* CoSi2 (Fm-3m), fluorite-type structure, in biaxial tension in (100), equal strains in the plane, free along its normal: r²SCAN distance between the Si-Si neighbours that the load stretches most (at 10% biaxial strain) 2.922 Å, distance between the Si-Si neighbours that the load stretches most (at 12% biaxial strain) 2.975 Å
* Si (Fd$\bar{3}$m, #227), [11$\bar{2}$] shear on (111) at fixed hydrostatic p = 4 GPa, other σ$_{ij}$ relaxed, σ and ε taken with respect to the unsheared state at p: r²SCAN distance between the Si-Si neighbours that the load stretches most (at 0% shear strain) 2.326 Å, distance between the Si-Si neighbours that the load stretches most (at 1.4% shear strain) 2.329 Å, distance between the Si-Si neighbours that the load stretches most (at 3.5% shear strain) 2.334 Å, distance between the Si-Si neighbours that the load stretches most (at 7% shear strain) 2.341 Å, distance between the Si-Si neighbours that the load stretches most (at 10.5% shear strain) 2.348 Å, distance between the Si-Si neighbours that the load stretches most (at 14% shear strain) 2.352 Å